DFT results

Compound & Space group & Case & Method & Result \\
\hline
rhombohedral Mo2CrMn3 & R-3m & +0.5% (0001) biaxial strain & MS-PBEl & N(E) within ~0.2 eV of EF 1.321 states/eV per atom; strain energy per atom 0.512 meV per atom; average in-plane stress (σxx + σyy)/2 (tensile > 0) 2.021 GPa \\
27R-SiC & R3m & +1.6% biaxial strain in the (0001) plane & GGA-PBEsol & strain energy per atom 9.522 meV per atom; average in-plane stress (σxx + σyy)/2 (tensile > 0) 8.946 GPa \\